First-principles data

formula; space group; experiment; functional; remark; result
full-Heusler MgPd2Sb; -; -; PBE; -; formation enthalpy -0.59 eV atom⁻¹
AuRhY3; R3; -; r2SCAN; -; "charge-current spin polarization P_j (majority spin positive) 0.0 %; minimum directional plasma frequency 1.26 eV; largest principal plasma frequency 1.75 eV; resistivity × mean free path (ρλ) 33.4 10⁻¹⁶ Ω m²; resistivity–mean free path product along the most favorable axis 24.3 10⁻¹⁶ Ω m²; (ρλ)_max (worst axis) 41.0 10⁻¹⁶ Ω m²"
Al4Mg; P6_3/mmc; -; r2SCAN+rVV10; -; net magnetization 0.00 Bohr magnetons per atom
aluminum arsenite (AlAsO3); Pnma; -; G0W0 with the Bethe-Salpeter equation (from r2SCAN); estimated for the indirect exciton, with the direct one at 5.14 eV; theoretical G0W0+BSE optical gap 5.05 eV
Hf3Rh4; R-3; -; r2SCAN; -; "width of the hyperbolic energy window 0.00 eV; chroma C* 4; L* colour parameter 74; a* (CIE 1976 L*a*b*) 3; b* 3; lowest plasma energy E_p over electric-field directions 2.61 eV"
BaCuScTe3; Cmcm; -; r2SCAN+rVV10; -; average volume per atom 29.0 A^3/atom
Ba4Bi2O; I4/mmm; -; HSE06; -; net magnetization 0.00 Bohr magnetons per atom
lead bromide (PbBr2); P-62m; PbBr2 (Pnma): density = 6.66 g/cm³ (given as specific gravity), cohesive energy = 166.3 kcal/mol; r2SCAN+rVV10; -; "mass per unit volume 6.99 g/cm³; decomposition energy ΔE_d (compound minus competing phases) 27 meV atom⁻¹; cohesive energy (E_coh) 3.05 eV atom⁻¹"
B8Cl2Nb5; R-3m; -; r2SCAN; -; net magnetization 0.00 Bohr magnetons per atom
Al5NiSc; P4/mmm; -; PBEsol, harmonic; -; "lowest non-acoustic phonon frequency at Γ using the PBEsol functional (negative values denote imaginary modes) 176 cm-1; GGA-PBEsol frequency of the top Gamma-point phonon excluding the LO shift 369 cm-1; minimum phonon wavenumber over wave vectors that double the unit cell (DFT-PBEsol, negative when imaginary) 101 cm-1; PBEsol frequency of the most unstable phonon mode (negative, or 0 if no mode is unstable) 0 cm-1; highest phonon frequency calculated with PBEsol 387 cm-1; average phonon frequency (PBEsol) 247 cm-1"
CaMn2Sb2; P-3m1; -; r2SCAN; -; electron effective mass m* 0.90 m_0
AlSi7Ti4; I-4m2; -; r2SCAN; -; average volume per atom 14.3 A^3/atom
CrKTe3; Cmcm; -; HSE06; -; theoretical bandgap energy 0.00 eV
BaCd; Pm-3m; -; r2SCAN, from the optical spectrum; -; plasma frequency of the conduction electrons 4.60 eV
La2O6; Pm-3; -; r2SCAN; -; average volume per atom 12.7 A^3/atom
pyrochlore Nb2O7Sn2; -; -; r2SCAN; -; net magnetization 0.00 Bohr magnetons per atom